DFT results

Calculations on an AlInCu2S2Se2(100) slab (C2) (8.3 Å film) with GGA-PBEsol yield a surface energy of 0.89 J/m².
With r2SCAN+rVV10, we obtain for an InSc2N3(010) slab (C2/c) (14.4 Å film) an ionization energy of 4.36 eV.
Calculations on a GaAgLa6(100) slab (I4/mmm) (8.0 Å film) with HSE06 (remark: doubtful: it includes the strain energy of another functional's geometry) yield a surface energy of 0.70 J/m².
Calculations on the (100) surface of Pt2NiCu3 (C2/m) (11.7 Å film) with HSE06 (remark: doubtful: the average over energy may be far from the value at the Fermi level itself, and can even change the other way) yield a density of states within about 0.2 eV of the Fermi level of 0.381 states/eV per atom.